r²SCAN run on tetragonal MgRh₃Ga₂ in P4/mmm, #123 finished: electrons per atom (filled shells, Rh 4d) = 8.5, band centre from the Fermi level (filled shells, Rh 4d) = -2.55 eV, electrons per atom (filled shells, Ga 4s) = 1.0, band centre from the Fermi level (filled shells, Ga 4s) = -7.64 eV, electrons per atom (filled shells, Ga 4p) = 2.1, band centre from the Fermi level (filled shells, Ga 4p) = -4.23 eV
r²SCAN run on tetragonal CaPd₉Sb₂ in P4/mmm, #123 finished: electrons per atom (filled shells, Pd 4d) = 9.4, band centre from the Fermi level (filled shells, Pd 4d) = -2.78 eV, electrons per atom (filled shells, Sb 5s) = 1.6, band centre from the Fermi level (filled shells, Sb 5s) = -9.92 eV, electrons per atom (filled shells, Sb 5p) = 3.0, band centre from the Fermi level (filled shells, Sb 5p) = -5.01 eV
r²SCAN run on orthorhombic CaGeS₂ in Pmn2₁, #31 finished: electrons per atom (filled shells, Ge 4s) = 1.9, band centre from the valence band top (filled shells, Ge 4s) = -6.67 eV, electrons per atom (filled shells, Ge 4p) = 1.8, electrons per atom (filled shells, S 3p) = 4.9, band centre from the valence band top (filled shells, S 3p) = -2.92 eV
r2SCAN+U run on trigonal CuSbTeO₆ in P3̄1c, #163 finished: electrons per atom (filled shells, Cu 3d) = 9.8, band centre from the Fermi level (filled shells, Cu 3d) = -0.69 eV, electrons per atom (filled shells, Sb 5s) = 0.8, band centre from the Fermi level (filled shells, Sb 5s) = -10.27 eV, electrons per atom (filled shells, Sb 5p) = 1.1, band centre from the Fermi level (filled shells, Sb 5p) = -6.87 eV
r2SCAN+rVV10 run on La2PbSe in I41/amd finished: electrons per atom (filled shells, La 5d) = 2.0, electrons per atom (filled shells, La 4f) = 0.1, band centre from the Fermi level (filled shells, La 4f) = -1.48 eV, electrons per atom (filled shells, Pb 6s) = 1.4, band centre from the Fermi level (filled shells, Pb 6s) = -8.08 eV, electrons per atom (filled shells, Pb 6p) = 2.9
r²SCAN run on Y2Pd5In in I4mm finished: electrons per atom (filled shells, Y 4d) = 1.9, band centre from the Fermi level (filled shells, Y 4d) = -3.36 eV, electrons per atom (filled shells, Pd 4d) = 9.3, band centre from the Fermi level (filled shells, Pd 4d) = -3.38 eV, electrons per atom (filled shells, In 5s) = 1.1, band centre from the Fermi level (filled shells, In 5s) = -6.55 eV
r2SCAN+rVV10 run on orthorhombic K₄Nb₂OS₁₀ in Pca2₁, #29 finished: electrons per atom (filled shells, K 3p) = 6.0, band centre from the valence band top (filled shells, K 3p) = -13.26 eV, electrons per atom (filled shells, Nb 4d) = 3.6, band centre from the valence band top (filled shells, Nb 4d) = -3.36 eV, electrons per atom (filled shells, O 2p) = 4.7, band centre from the valence band top (filled shells, O 2p) = -3.73 eV
r2SCAN+rVV10 run on hexagonal Na₃Sr₃Bi₂P in P6̄2m, #189 finished: electrons per atom (filled shells, Bi 6s) = 1.8, band centre from the valence band top (filled shells, Bi 6s) = -9.74 eV, electrons per atom (filled shells, Bi 6p) = 4.9, band centre from the valence band top (filled shells, Bi 6p) = -1.15 eV, electrons per atom (filled shells, P 3p) = 4.8, band centre from the valence band top (filled shells, P 3p) = -1.32 eV
r²SCAN run on orthorhombic Ni₈ZnGe₂ in Immm, #71 finished: electrons per atom (filled shells, Ni 3d) = 8.9, band centre from the Fermi level (filled shells, Ni 3d) = -1.79 eV, electrons per atom (filled shells, Zn 3d) = 10, band centre from the Fermi level (filled shells, Zn 3d) = -7.22 eV, electrons per atom (filled shells, Ge 4s) = 1.5, band centre from the Fermi level (filled shells, Ge 4s) = -9.98 eV
r²SCAN run on tetragonal Be₂SnGeP₄ in I4̄, #82 finished: electrons per atom (filled shells, P 3p) = 3.6, band centre from the valence band top (filled shells, P 3p) = -3.18 eV
r2SCAN+U+rVV10 run on monoclinic RbHgFe₂Cl₈ in C2/m, #12 finished: electrons per atom (filled shells, Cl 3p) = 5.6, band centre from the valence band top (filled shells, Cl 3p) = -3.19 eV
r²SCAN run on orthorhombic Sr₃Pd₂Ga₉ in Immm, #71 finished: electrons per atom (filled shells, Pd 4d) = 9.3, band centre from the Fermi level (filled shells, Pd 4d) = -3.24 eV, electrons per atom (filled shells, Ga 4s) = 1.2, band centre from the Fermi level (filled shells, Ga 4s) = -6.41 eV, electrons per atom (filled shells, Ga 4p) = 2.3, band centre from the Fermi level (filled shells, Ga 4p) = -2.91 eV